With hybrid DFT (HSE06), we obtain for tetragonal zircon BiVO4 (+1.5% uniaxial deformation along [001]) a theoretical band gap E_g of 3.71 eV.

With hybrid DFT (HSE06), we obtain for ZrNH (F-43m) a theoretical band gap E_g of 2.71 eV.

With rev-vdW-DF2, we obtain for W4SeTe7 (Cm) a theoretical band gap E_g of 0.75 eV.

Calculations on Ta5Mo (C2/m, #12) with DFT (r2SCAN) yield a theoretical band gap E_g of 0.00 eV.